First-principles data

Ni2 Pd1 Pt1 Sn4 in P4mm by r2SCAN => mean density of states in a window of roughly ±0.4 eV centred on E_F 0.361 states/eV per atom, E_mix (ref. PdNiSn2 and PtNiSn2, both P4mm) 0.367 meV atom⁻¹
Au1 In4 Ni1 in P4/mmm, neutral Ni vacancy defect (VNi), simulation box of 24 atoms by HISS => mean density of states in a window of roughly ±0.4 eV centred on E_F 0.328 states/eV per atom
Au1 Ba6 Pd1 Pt2 in R3, substitutional Ni on the Pt site (NiPt) (site 1 of 2), 1 in every 6 substituted by r2SCAN => lattice constant a 7.903 Å, c 22.37 Å, average distance from the impurity site to the 6 nearest atoms 3.157 Å, relative change in volume per atom -0.381 %
Pt5 W1 in R32, (10-10) facet, 8.3 Å thick by LDA (remark: doubtful: it includes the strain energy of another functional's geometry) => surface energy γ 2.9 J m-2
Fe11 Si5 in Pm-3m, substitutional Ge on the Si site (GeSi) (site 2 of 3), 1 in every 10 substituted by optB86b-vdW (remark: doubtful: the average over energy may be far from the value at the Fermi level itself, and can even change the other way) => degree of spin polarisation around E_F 37.15 %
ZrTaW4 in P63mc by HSE06 => ΔH_f 0.0 eV per atom
Bi1 O4 Y1 in P2/c, (001) facet, 10.9 Å thick by HSE06 => electron affinity (EA) 5.7 eV
Al1 Au1 Cu14 in Amm2, neutral Cu vacancy defect (VCu) (site 2 of 7), 48-atom cell, μ_i = μ_i(pure element) by PET-OMat-S (machine-learned potential) => formation energy E_f 1.2 eV
CoAu2Zn5 in I4/mmm by PET-OMat-S (machine-learned potential) => volume 15 A^3/atom
Ga7 Te10 in R32, substitutional C on the Ga site (CGa) (site 1 of 3), 1 in every 14 substituted by r2SCAN => substitutional energy 4.8 eV
Al5 Ni1 Sc3 in P31m, neutral Ar in an interstitial position (Ar(i)), simulation box of 27 atoms by PBEsol => mean density of states in a window of roughly ±0.4 eV centred on E_F 0.412 states/eV per atom
Fe1 Ga1 Mn6 N2 in Fm-3m, neutral Ga-on-Mn antisite (GaMn), simulation box of 40 atoms by HSE12 => net magnetic moment of the simulation cell (spin only) 95.55 μ_B, largest local magnetic moment (spin contribution) 3.606 μ_B
C2 Ga2 Nb3 V1 in P3m1, (11-20) facet, 4.6 Å thick by PBEsol => surface energy γ 2.7 J m-2
Rh2 Sr1 in P6_3/mmc by r2SCAN => lattice constant a 5.424 Å, c 8.922 Å, density 8.573 g cm⁻³, mean distance to the closest neighbouring atom 2.857 Å, minimum atomic pair distance r_min 2.695 Å; vs observed: Rh2 Sr1 (Cu2Mg type (C15), Fd-3m): density = 8.605 g/cm³
Hf1 N3 Nb1 Ti1 in P3m1, (11-20) facet, 6.2 Å thick by SevenNet-0 (machine-learned potential) => surface energy γ 2.1 J m-2
Ta1 Zn3 in P6_3/mmc, (0001) facet, 11.1 Å thick by r2SCAN => mean distance to the closest neighbouring atom 2.639 Å, z_max − z_min of the slab's atomic positions 9.527 Å, minimum atomic pair distance r_min 2.596 Å
barium tellurate in P2_1/c, (001) facet, 6.8 Å thick by HSE06 => VBM depth below vacuum 6.4 eV
CaFAt, sheet by GAM => electron affinity (EA) 2.5 eV
Cs1 P1 S3 in Immm by r2SCAN => volume 31 A^3/atom
Pd2 Si2 Zn1 in C2/m by PET-OMAD-S (machine-learned potential) => incompressibility 132 GPa
Nb3 Re1 Se8 in Cm, nanosheet, 2L by r2SCAN+D3(BJ) (remark: doubtful) => cleavage energy E_cl 0.5 J m-2
Ir1 Sn1 in P-3m1, substitutional Fe on the Sn site (FeSn), 1 in every 18 substituted by HSE06 (remark: doubtful: it includes the strain energy of another functional's geometry) => substitutional energy 1.8 eV
ScNi2P2 in P-3m1, Zr substituting for Sc, 1 in 6 by PBEsol => substitutional energy -0.1 eV
scheelite-type lanthanum arsenate, substitutional Sn on the As site (SnAs), 1 in every 4 substituted by r2SCAN+rVV10 => calculated widest gap in the density of states around E_F 4.419 eV, calculated energy gap between occupied and unoccupied states 0.000 eV
ordered CuI0.75Cl0.25 in P-42m, substitutional S on the I site (SI) (site 1 of 2), ε_biaxial = -1%, strain plane (001) in the ordered-cell basis, S doping level 8.33% by LDA => calculated widest gap in the density of states around E_F 1.277 eV, calculated energy gap between occupied and unoccupied states 0.000 eV
Al3 Cu1 Y2 in P3m1 by PBEsol => ΔH_f -0.4 eV per atom
Gd1 Sn2 in Cmcm, (010) facet, 8.1 Å thick by PBEsol => work function 4.1 eV
Ca2 N3 Nb1 in C2/c, (100) facet, 9.2 Å thick by HSE06 => surface energy γ 1.3 J m-2
Ba1 O3 Pd1 in C2/m, (010) facet, 8.4 Å thick by PBEsol => surface energy γ 0.7 J m-2
As1 Au1 N2 V4 in P-6m2 by r2SCAN => ΔH_f -0.8 eV per atom
IrPd2Te6 in P-31m, (10-10) surface, 18.5 Å film by HSE06 => calculated energy band gap 0.0 eV
Al6 As1 Sb5 in Cm, neutral Sb-on-Al antisite (SbAl) (site 3 of 6), 48-atom cell, μ_i = μ_i(pure element) by PET-OMat-S (machine-learned potential) => formation energy E_f 1.5 eV